Calculated properties

Q: What does MACE-MPA-0 (machine-learned potential) give for Mg2InPN4 in Pmn21?
A: The ΔHf is -0.73 eV per atom.

Task: estimate the PBEsol result for LuPt2Si2 in I4/mmm, #139 (at the lattice parameters of LuCr2Si2).
Answer: mean nearest-neighbour distance 2.443 angstrom and ⟨dNN⟩ (Pt site, 8-fold coordination) 2.556 angstrom

Q: What does LDA give for ordered Cd0.5Zn0.5S0.25Te0.5Se0.25 in Pm, #6?
A: The volume is 26.5 Å^3/atom.

Q: What does BEEF-vdW give for ScAgTe2 in R3m?
A: The volume is 30.4 Å^3/atom.

Task: estimate the HISS result for AgMg2AlO4 in I-42m, #121.
Answer: theoretical minimum vertical band gap 4.490 eV and direction-averaged hole mass mh (harmonic mean) 1.762 m_0

Task: estimate the r2SCAN+D3(BJ) result for K2SrSnS4 in I-42m (-3% biaxial strain in the (001) plane).
Answer: strain energy per atom 9.322 meV per atom and avg. in-plane stress (+ = tension) -2.027 GPa

Q: What does HSE06 give for SrPdCuGe2 in I-4m2, #119?
A: The minimum optical phonon frequency ω_min at the Γ point (imaginary modes negative) is 44.58 cm^-1.

Task: estimate the MVS result for MgGe3O4 in I4mm, #107.
Answer: CBM effective mass 0.46 m_0

Q: What does PET-OMat-S (machine-learned potential) give for ScZrRuFe in F-43m, #216 ((001)-plane biaxial strain: -0.75%) (remark: without LO-TO splitting)?
A: The highest phonon wavenumber at q = 0 (without LO–TO splitting) is 262 cm^-1.

Task: estimate the HSE06 result for ordered Sn0.25Ge0.5Si0.25O2 in Cmmm, #65.
Answer: theoretical minimum vertical band gap 3.885 eV

Task: estimate the TM result for MgRuO4 in Pnc2, #30.
Answer: volume 10.5 Å^3/atom

Q: What does PET-OMAD-S (machine-learned potential) give for CSi7 in Amm2 (remark: without LO-TO splitting)?
A: The highest phonon wavenumber at q = 0 (without LO–TO splitting) is 635 cm^-1.

Task: estimate the PET-OMat-S (machine-learned potential) result for CaLaPd2As2 in P-3m1, #164.
Answer: C44 26.58 GPa, Voigt-Reuss-Hill Poisson ratio ν_VRH 0.340, polycrystalline longitudinal elastic wave velocity vl 4.062 km/s, transverse wave speed cT in a polycrystalline solid 1.999 km/s and θD from the mean sound velocity 237.5 K

Q: What does PBEsol+D3(BJ) give for Cs4Au2BiSb in Amm2, #38?
A: The theoretical minimum vertical band gap is 1.114 eV.

Task: estimate the PBEsol+SOC result for Sc5Co4Pt in P4/mmm, #123.
Answer: theoretical Eg 0.00 eV

Q: What does PET-OMAD-S (machine-learned potential) give for ordered AlP0.8Sb0.2 in R3m, #160 ((0001)-plane biaxial strain: -0.5%)?
A: The strain energy per atom is 0.530 meV per atom and the avg. in-plane stress (+ = tension) is -0.779 GPa.